Compound & Symmetry & Case & Method & Result \\
\hline
Ta₂WMo₂Si₃ & C2/c & - & v2-sregTM & density of states within about 0.4 eV of the Fermi level 0.491 states/eV per atom \\
LiNi₂P₂ & I4/mmm & substitutional cadmium impurity at the lithium site (CdLi), on 1 of 5 sublattice sites & rMGGAC & density of states within about 0.4 eV of the Fermi level 0.474 states/eV per atom \\
Ti3Ni4 & R-3 & - & LDA & density of states within about 0.4 eV of the Fermi level 0.935 states/eV per atom \\
InBP₂ & P3m1 & substitutional iron impurity at the indium site (FeIn) (site 1 of 2), on 1 of 8 sublattice sites & TASK & density of states within about 0.4 eV of the Fermi level 0.140 states/eV per atom \\
Zr2Ru3In & P4/mmm & neutral C interstitial, 24-atom cell & r2SCAN & density of states within about 0.4 eV of the Fermi level 0.346 states/eV per atom \\
LaRhGa & P4/nmm & neutral vacancy on the lanthanum sublattice (VLa), supercell size: 24 atoms & PBEsol & density of states within about 0.4 eV of the Fermi level 0.672 states/eV per atom \\
ScPd₁₄Au & P4/mmm & neutral vacancy on the palladium sublattice (VPd) (site 3 of 5), supercell size: 32 atoms & r2SCAN & density of states within about 0.4 eV of the Fermi level 1.284 states/eV per atom \\
Mo2Rh5Co & Amm2 & neutral Mo vacancy (site 2 of 2), 32-atom cell & HSE03 & density of states within about 0.4 eV of the Fermi level 0.531 states/eV per atom; spin polarisation near the Fermi level 0.62 %; net spin moment of the cell 9.695 μB; largest spin moment on one atom 2.351 μB \\
La6In2NO & Fm-3m & - & rSCAN & density of states within about 0.4 eV of the Fermi level 0.525 states/eV per atom \\
MgRh₂Pt & P4/mmm & substitutional lead impurity at the magnesium site (PbMg), on 1 of 8 sublattice sites & r²SCAN+SOC & density of states within about 0.4 eV of the Fermi level 0.824 states/eV per atom \\
TaWRu₆ & P4/mmm & neutral antisite tantalum on the tungsten sublattice (TaW), supercell size: 32 atoms & OFR2 & density of states within about 0.4 eV of the Fermi level 1.044 states/eV per atom \\
Ta3B2 & P4/mbm & - & LDA & density of states within about 0.4 eV of the Fermi level 0.283 states/eV per atom \\
CaAl₂Si₂ & P6₃/mmc & - & PBEsol & density of states within about 0.4 eV of the Fermi level 0.216 states/eV per atom \\
Al₄Zr₂C₅ & C2/m & - & TASK & density of states within about 0.4 eV of the Fermi level 0.142 states/eV per atom \\
Sc₇Rh₂Se₂ & Imm2 & - & HSE06 & density of states within about 0.4 eV of the Fermi level 0.483 states/eV per atom \\
Co₂Ni₂GeSi₃ & Pm & substitutional iridium impurity at the cobalt site (IrCo) (10-fold site), on 1 of 8 sublattice sites & BEEF-vdW & density of states within about 0.4 eV of the Fermi level 0.357 states/eV per atom \\